Computed values

We ran TASK on LaSeO [Cmce] and found that its absorption edge at α = 10 μm⁻¹ is 2.980 eV, its reflectance at 589 nm is 20.60 %, its index of refraction at 589 nm is 2.662, its Im(ñ) at 589 nm is 0.024, its index of refraction at 193 nm is 2.454 and its Im(ñ) at 193 nm is 0.846. We ran BLYP on SnBa4F10 [I4/m] (remark: doubtful: it includes the strain energy of another functional's geometry) and found that its heat of formation is -3.8 eV atom⁻¹. When Ti2Ni3Rh3 [R-3m] is calculated with PET-OMat-S (machine-learned potential), the cell volume per atom is 13 A^3/atom. When SrCo2NiF8 [P2/m] is calculated with r2SCAN (remark: not the ground state), the calculated energy gap is 1.6 eV. We ran r2SCAN on La2NSF [C2/m] and found that its mean S-site bond distance (CN = 5) is 3.031 Å. We ran MACE-MPA-0 (machine-learned potential) on Sn2InNi4Sb [I4/mmm] and found that its cell volume per atom is 18 A^3/atom. When InFeRuNb [F-43m] is calculated with AM05, the cell volume per atom is 15 A^3/atom. When VSi [P213] is calculated with HSE06, the density of states N(E) averaged over approximately EF ± 0.2 eV is 0.305 states/eV per atom. When BaSr2CaMg4Co4Cd8 [I4/mmm] is calculated with HSE06, the density of states N(E) averaged over approximately EF ± 0.4 eV is 0.367 states/eV per atom. When MoV3Nb2 [R-3m] is calculated with r2SCAN, the density of states N(E) averaged over approximately EF ± 0.2 eV is 0.705 states/eV per atom. We ran r2SCAN on Al2WCo2 [I4/mmm] (remark: doubtful) and found that its heat of formation is 0.2 eV atom⁻¹. We ran r2SCAN on Al2Pt2Lu [P4/nmm] (+2% uniaxial strain along [110]) and found that its density of states N(E) averaged over approximately EF ± 0.2 eV is 0.460 states/eV per atom, its ΔE vs. the undeformed cell is 3.000 meV per atom and its longitudinal stress in uniaxial tension (+) or compression (−) is 2.212 GPa. When Ni7W [Fm-3m] is calculated with PBEsol, the density of states N(E) averaged over approximately EF ± 0.2 eV is 1.138 states/eV per atom. When Sr2ZnPBi [P21/m] is calculated with optB86b-vdW, the calculated energy gap is 0.2 eV. When AuNi2 [P-3m1] (on the lattice of Rh2Au) is calculated with rSCAN, the density of states N(E) averaged over approximately EF ± 0.2 eV is 1.174 states/eV per atom, the average vF is 2.887 10⁵ m/s, the DOS spin polarization near EF is -75.01 % and the largest on-site spin moment is 0.829 μB. We ran SOGGA11 on Nb3Al4C6 [R-3m] and found that its density of states N(E) averaged over approximately EF ± 0.4 eV is 0.245 states/eV per atom. When TiHf2VO8 [C222] is calculated with MACE-MPA-0 (machine-learned potential) (remark: without LO-TO splitting), the highest Γ-point phonon frequency is 778 cm-1. We ran rev-vdW-DF2 on cobalt thiophosphate [C2/m] and found that its cell volume per atom is 17 A^3/atom. We ran PBEsol on AlGaO3 [R3m] and found that its bulk elastic modulus is 215 GPa. We ran HSE06 on IrCuCsCl6 [P312] and found that its magnetic moment is 0.1 μ_B/atom. We ran HSE06 on Ag2AsOF5 [Imm2] (-2% biaxial strain in the (001) plane) and found that its unit-cell edge length a is 6.222 Å, its b-axis lattice constant is 7.690 Å, its unit-cell edge length c is 6.619 Å, its crystallographic density Dx is 4.212 g cm⁻³, its nearest-neighbor distance averaged over all atoms is 1.849 Å and its shortest F nearest-neighbour distance is 1.765 Å. We ran HSE06+D3(BJ) on BiSF [P3m1] and found that its calculated energy gap is 2.1 eV. We ran PBEsol+DMFT on TiC [P-6m2] and found that its largest lasting magnetic moment of any d shell in the paramagnetic regime is 0.028 μB, its largest instantaneous d-shell magnetic moment is 1.508 μB and its quasiparticle mass enhancement factor m*/mb is 1.056. When NbZrCAs [P-3m1] (+1.2% biaxial strain in the (10-10) plane) is calculated with PBEsol, the density of states N(E) averaged over approximately EF ± 0.4 eV is 0.385 states/eV per atom, the ΔE vs. the undeformed cell is 3.588 meV per atom and the mean in-plane normal stress in the tension-positive convention is 3.504 GPa.